Within GGA-PBE, Cd6Te5Se (P31m) (+0.8% biaxial strain in the (0001) plane) is found to have a volume of 35.5 Å³ per atom.
Zn$_{2}$SeTe (P3m1, #156) was studied in GGA-PBE, where its volume equals 26.5 Å³ per atom.